First-principles data

At the HSE06 on r2SCAN geometries level, an O atom (bonded to 4 In; 3.23 Å from the defect) at an O vacancy holding one H (charge -1; as H on metal; the missing O was bonded to 3 In and 1 Ga; nearest metals Ga at 1.7 Å, In at 2.4 Å, In at 2.6 Å, In at 2.9 Å and In at 3.4 Å) in amorphous In-Ga-Zn oxide (In:Ga:Zn = 3:1:1) (remark: such values missed their lab check; a learned potential made the glass; it may ionize in a larger cell; metals trap two of the electrons, and in HSE06 such forms are almost never as stable as charge +1; includes a lasting rearrangement of the glass) shows a ¹⁷O C_Q of 2.22 MHz.